Calculated properties

r2SCAN+rVV10 gives a shorted capacitor of polar (Pca21) Hf0.5Zr0.5O2 (001) between O-ended IrO2(100) electrodes (8 cation planes thick, ordered alloy, rutile IrO2 strained to fit the film, abrupt single-domain model, polarization counted from cubic fluorite, with 1/2 O removed for each outermost cation at its top interface, polarized away from the top interface) (remark: not checked against measurements) a Pz(mid-film structure) − Pz(cubic fluorite) at zero field of 45.6 μC/cm2, an electric displacement at the centre of the film of 43.1 μC/cm2, an out-of-plane strain ε33 at the film's midplane (reference: bulk at the same in-plane lattice) of 0.2 % and an average out-of-plane polar cation–anion displacement in the bulk of 0.29 Å.
r2SCAN+rVV10 gives a shorted capacitor of tetragonal (P4mm) PbZr0.5Ti0.5O3 (001) between Ru(0001) electrodes (11 cation planes thick, ending in (Zr,Ti)O2, ordered alloy, hcp Ru strained to fit the film, abrupt single-domain model) (remark: not checked against measurements) a zero-field P⊥ of the film-center structure of 81.8 μC/cm2, an electric displacement at the centre of the film of 81.0 μC/cm2, an out-of-plane strain ε33 at the film's midplane (reference: bulk at the same in-plane lattice) of -0.2 % and an average out-of-plane polar cation–anion displacement in the bulk of 0.42 Å.
r2SCAN+rVV10 predicts that a w-Al0.67Sc0.33N(0001) capacitor (W(110) electrodes, shorted, V = 0) (8 cation planes thick, ordered alloy with zigzag chains of the rarer cation, bcc W strained to fit the film, abrupt single-domain model, with 1 N added for each outermost cation at its top interface, polarized toward the top interface) (remark: not checked against measurements) has an out-of-plane zero-field polarization of the structure at the film center, relative to the layered hexagonal phase of 111.3 μC/cm2, an electric displacement at the centre of the film of 113.9 μC/cm2, an out-of-plane strain ε33 at the film's midplane (reference: bulk at the same in-plane lattice) of 0.6 % and an average out-of-plane polar cation–anion displacement in the bulk of 0.50 Å.
r2SCAN+rVV10 gives the short-circuited TiN(111)/Pca2_1-Hf0.5Zr0.5O2(001)/TiN(111) heterostructure with each electrode terminated by its N plane (8 cation layers thick, ordered alloy, rock-salt TiN strained to match the film, abrupt interfaces, single domain, polarization referenced to cubic fluorite, 1/2 extra O per outermost cation at the top interface, polarization pointing toward that interface) (remark: not checked against measurements; an electrode reconstructed) a Pz(mid-film structure) − Pz(cubic fluorite) at zero field of 58.2 μC/cm2, an electric displacement at the centre of the film of 59.3 μC/cm2 and an out-of-plane strain ε33 at the film's midplane (reference: bulk at the same in-plane lattice) of -0.2 %.